First-principles data

a (1 1 1)-oriented HfAu surface [Pm-3m, #221] was studied in PBEsol, where its γ_surf equals 1.67 J m⁻².
a (1 3 0)-oriented Ca5Al2Bi6 surface [Pbam, #55] was studied in r2SCAN, where its WF equals 4.10 eV.
Sc6SbSe5 [C2/m, #12] was studied in PBEsol, where its computed bandgap energy equals 0.00 eV.
BiIrS [P213, #198] was studied in r2SCAN, where its D_calc equals 12.15 g cm⁻³, its ΔE vs. competing phases equals -29 meV atom⁻¹ and its cohesive energy equals 4.44 eV per atom. Experimentally, BiIrS (P213) has a density of 12.41 g/cm³ (pyrite type, 298 K, ordered, X-ray density).
Ba2YbSbO6 [Fm-3m, #225] was studied in r2SCAN (remark: the magnetic order is undecided), where its net magnetic moment μ equals 0.00 Bohr magnetons per atom.
Sc4V2O9 [P-3c1, #165] was studied in r2SCAN (remark: the magnetic order is undecided), where its net magnetic moment μ equals 0.27 Bohr magnetons per atom.
The (100) surface of Tl3AlCl6 [Cmc21] was studied in r2SCAN+rVV10 (remark: perhaps lowered by a distortion), where its γ_surf equals 0.14 J m⁻².
Within r2SCAN, Cu2GeTe2S [Cmc21, #36] (remark: without scattering by electrons) is found to have a κL along a at 300 K (BTE, r2SCAN) of 4.12 W/m-K, a b-axis κl at T = 300 K obtained by solving the BTE with the r²SCAN functional of 3.94 W/m-K, a lattice thermal conductivity κL in the c direction at 300 K from the phonon BTE with the r2SCAN functional of 3.55 W/m-K, a r2SCAN-BTE orientationally averaged lattice thermal conductivity at 300 K in the isotopically pure limit of 3.92 W/m-K and a maximum directional lattice thermal conductivity at 300 K from the Boltzmann transport equation with r2SCAN of 4.12 W/m-K.
Mn3FeS6 [R-3] was studied in r2SCAN+rVV10, where its volume per atom equals 17.3 Å³ per atom.
Within r2SCAN, wolframite-type manganese tungstate is found to have an elastic shear modulus of 56 GPa and an E-modulus of 149 GPa.
MgHfN2 [I41/amd, #141] was studied in r2SCAN with the gap of HSE06, with independent particles, where its film extinction coefficient at 633 nm equals 0.00 and its film RI at 633 nm equals 2.76.
RaZnOSe [Cmcm] was studied in HSE06, where its formation energy equals -1.79 eV per atom.
Within r2SCAN, Fe13Ir3 [Pm-3m, #221] is found to have an elastic shear modulus of 88 GPa and an E-modulus of 233 GPa.
CaZn2P2 [P-3m1, #164] was studied in HSE06's gap, shifted by Allen-Heine-Cardona theory (r2SCAN) and a learned potential's expansion (of a structure that only it relaxed), where its band gap at 300 K using r2SCAN phonons equals 1.43 eV.
V3Al2B2 [Cmmm, #65] was studied in r2SCAN, where its bulk elastic modulus equals 160 GPa.
Within G₀W₀@r2SCAN, Pr2OS2 [P21/c] (remark: 4f levels left out) is found to have a computed smallest direct gap from G₀W₀, neglecting the electron–hole interaction of 3.95 eV.
Within r2SCANh, MgMnTe2 [P-4m2, #115] is found to have a computed direct gap Eg^dir of 3.29 eV, a D_calc of 4.24 g cm⁻³ and a ΔE vs. competing phases of 2 meV atom⁻¹.
Within r2SCAN, the (331) surface of Hg3BeTe4 [P-43m] is found to have a γ_surf of 0.26 J m⁻².
Sr2Ti3O8 [C2/m, #12] (gap: HSE06, wavelength: 589, thickness: 500) was studied in r2SCAN with independent particles and HSE06's gap, where its difference in optical absorption threshold between polarizations equals 0.10 eV, its absorption coefficient at 589 nm equals 0.00 per μm, its maximum theoretical power conversion efficiency (PCE) of a solar absorber layer 500 nm thick equals 0.0 %, its ion-clamped dielectric constant within the independent-particle approximation (IPA) equals 4.14 and its Abbe number Vd equals 27.3.
Mo13O33 [C2, #5] was studied in HSE06, where its formation energy equals -1.86 eV per atom.
Within anisotropic Eliashberg theory in r2SCAN, Cu8Si [I4/mmm, #139] is found to have a superconducting transition temperature from anisotropic Eliashberg theory in r2SCAN, including any correction for spin-orbit coupling of 0.0 K.
Within r2SCAN, AgIn(SeO4)2 [C2/m, #12] is found to have a static εr of 8.4.
Within r2SCAN, CaRhAl [Pbcm, #57] is found to have a volume per atom of 20.2 Å³ per atom.
Within HSE06, Ca3TeO6 (calcium orthotellurate) [R-3, #148] is found to have a computed direct gap Eg^dir of 5.26 eV.